{"compound": "β1-K2ThF6", "method": "B3LYP", "calculated widest gap near the Fermi level [eV]": 9.114, "calculated gap between filled and empty levels [eV]": 9.114}